added Fe atom in a-HfO2, charge 0 e, most stable site in each amorphous cell, cell-averaged
functional: r2SCAN
remark: this method missed its lab check; a learned potential made the glass; charge or spin leaves the guest in some cells
shortest Fe–X distance (X = any atom): 1.95 angstrom